Simulation summary

Q: What does MEAM (force field) give for L12 Pd3V (+2.25% axial strain in the [111] direction) (remark: not the ground state)?
A: The strain-induced change in total energy is 5.377 meV atom⁻¹ and the uniaxial stress (tension positive) is 5.259 GPa.

Q: What does BLYP give for Bi2Se3 [#11] ((100) plane strained biaxially by -3%)?
A: The strain-induced change in total energy is 9.339 meV atom⁻¹ and the half-trace of the in-plane stress tensor (compression negative) is -1.390 GPa.

Q: What does DFT (LDA) give for 1T-VSe2 [P-3m1] (-0.8% biaxial strain in the (0001) plane) (remark: doubtful)?
A: The strain-induced change in total energy is 1.375 meV atom⁻¹ and the half-trace of the in-plane stress tensor (compression negative) is -1.437 GPa.

Task: estimate the rigid-ion Morse (force field) result for SnSr2O4 [#64] ((100) plane strained biaxially by -1%) (remark: doubtful).
Answer: strain-induced change in total energy 2.050 meV atom⁻¹ and half-trace of the in-plane stress tensor (compression negative) -2.247 GPa

Task: estimate the DFT-PBEsol result for Al2AgNaS4 [#82] ((001) plane strained biaxially by +1%).
Answer: strain-induced change in total energy 0.556 meV atom⁻¹ and half-trace of the in-plane stress tensor (compression negative) 0.411 GPa

Q: What does DFT (r2SCAN) give for Cd2SSe [#160] ((0001) plane strained biaxially by -1.5%)?
A: The strain-induced change in total energy is 3.895 meV atom⁻¹ and the half-trace of the in-plane stress tensor (compression negative) is -1.398 GPa.

Q: What does PET-MAD-S 1.6 (machine-learned potential) give for AlGaN2 [#123] ((100) plane strained biaxially by -2%)?
A: The strain-induced change in total energy is 14.53 meV atom⁻¹ and the half-trace of the in-plane stress tensor (compression negative) is -13.54 GPa.

Q: What does mBEEF give for Al3P2Sb [#156] (-2.4% axial strain in the [11-20] direction)?
A: The strain-induced change in total energy is 5.195 meV atom⁻¹ and the uniaxial stress (tension positive) is -2.997 GPa.

Q: What does DFT-PBEsol give for InSc2YN4 [#47] ((010) plane strained biaxially by +1.5%)?
A: The strain-induced change in total energy is 6.193 meV atom⁻¹ and the half-trace of the in-plane stress tensor (compression negative) is 5.346 GPa.

Q: What does PET-MAD-S 1.6 (machine-learned potential) give for Rb2PdAsP [P21/m] (+1.2% biaxial strain in the (001) plane)?
A: The strain-induced change in total energy is 0.647 meV atom⁻¹ and the half-trace of the in-plane stress tensor (compression negative) is 0.307 GPa.

Q: What does r2SCAN+D3(BJ)-ATM give for bismuthinite (Bi2S3) [Pnma] (-2.4% uniaxial strain along [001], other dimensions held)?
A: The strain-induced change in total energy is 3.225 meV atom⁻¹ and the uniaxial stress (tension positive) is -1.764 GPa.

Task: estimate the DFT-PBEsol result for wurtzite MgTe (-3% [11-20] uniaxial strain, lateral dimensions fixed).
Answer: strain-induced change in total energy 5.044 meV atom⁻¹ and uniaxial stress (tension positive) -1.641 GPa

Q: What does EDIP (force field) give for 2H-SiC [#186] ([11-20]–[1-100] shear strain: +2.25%)?
A: The strain-induced change in total energy is 2.519 meV atom⁻¹ and the stress in shear is 3.465 GPa.

Q: What does DFT (r2SCAN) give for GaInZn4O7 [#194] ((0001) plane strained biaxially by +1.2%)?
A: The strain-induced change in total energy is 2.841 meV atom⁻¹ and the half-trace of the in-plane stress tensor (compression negative) is 3.163 GPa.

Q: What does DFT-PBEsol give for cooperite (PtS) ([001]–[100] shear strain: +0.75%)?
A: The strain-induced change in total energy is 0.087 meV atom⁻¹ and the stress in shear is 0.210 GPa.

Task: estimate the DFT (r2SCAN) result for Al2Ga5SbAs6 [#160] (+2% axial strain in the [11-20] direction).
Answer: strain-induced change in total energy 3.248 meV atom⁻¹ and uniaxial stress (tension positive) 2.165 GPa